orthorhombic Al$_{4}$CO$_{4}$ (Cmc2$_{1}$); HSE06+BSE; spectral reflectance at 589 nm 9.209 %; n(589 nm) 1.871 [observed: Al4CO4 (orthorhombic): refractive index 2.01 (at 589 nm, greatest principal value)]
cubic MnMoAs (P-43m); HSE06 hybrid DFT; V/N 15 Å³/atom
orthorhombic MgCaSrPAs (Cmc2$_{1}$), +3.6% equibiaxial strain in (100); PBEsol+D3(BJ); reciprocal of the direction-averaged inverse hole effective mass 0.357 mₑ
CoPt3 (Cmmm); optPBE-vdW; calculated energy gap 0.0 eV
trigonal VS$_{2}$ (P-3m1); rev-vdW-DF2; crystal density 3.821 g cm⁻³; average nearest-neighbor distance 2.343 angstrom; unit-cell edge length a 3.166 angstrom; length of lattice vector c 5.759 angstrom; V-site bond length averaged over the 6 nearest neighbours 2.343 angstrom [observed: a = 3.221, c = 5.755 Å (octahedral coordination)]
tetragonal CuAg$_{2}$BaF$_{8}$ (I-4); DFT (PBEsol); calculated energy gap 0.0 eV
tetragonal ZnBe$_{4}$Te$_{5}$ (I-4m2); HSE06 hybrid DFT; calculated smallest direct gap 2.660 eV; reciprocal of the direction-averaged inverse hole effective mass 0.306 mₑ; median energy of optical transitions 5.899 eV
monoclinic ordered Ga$_{0.4}$Al$_{0.6}$P (Cm), ε_[100] = +1.5%, uniaxial; HSE06 hybrid DFT; calculated energy gap 2.2 eV
triclinic Cd$_{2}$Cu$_{2}$Ba$_{2}$Te$_{5}$ (P1), under an applied pressure of 1 GPa; HSE06 hybrid DFT; longest center-to-vertex distance in the Cd coordination polyhedron 3.106 angstrom; relative volume variation -3.139 %
tetragonal Al$_{5}$CuRu$_{4}$ (P4/mmm), uniaxial strain ∥ [100]: +3%, transverse dimensions constant; DFT (PBEsol); electronic density of states near the Fermi level (within about 0.2 eV) 0.618 states/eV per atom; total energy per atom referenced to zero strain 9.444 meV per atom; uniaxial normal stress (compression negative) 7.858 GPa
Cu3AlGa2Te6 (Cm), Cm order with 40% unlike pairs; DFT-LDA; calculated energy gap 0.0 eV
cubic CuCo$_{7}$ (Fm-3m); r2SCAN meta-GGA; electronic density of states near the Fermi level (within about 0.2 eV) 0.888 states/eV per atom; spin polarization near the Fermi level -68.57 %; elastic stiffness c11 199.5 GPa; elastic stiffness c12 204.8 GPa; elastic stiffness c44 141.3 GPa; maximum local spin moment 1.896 Bohr magnetons
rhombohedral NbSeSH (R3m); AM05; reciprocal of the direction-averaged inverse hole effective mass 0.902 mₑ
orthorhombic Sc$_{5}$PTe$_{4}$ (Immm); HSE06 hybrid DFT; electronic density of states near the Fermi level (within about 0.2 eV) 0.550 states/eV per atom
orthorhombic Pb$_{7}$Sc$_{3}$ (Cmmm); PET-OMat-S (machine-learned potential); bulk modulus B 49 GPa
triclinic FeLi$_{6}$O$_{4}$ (P1); PBE+U; unit-cell edge length a 5.274 angstrom; unit-cell edge length b 6.787 angstrom; length of lattice vector c 6.818 angstrom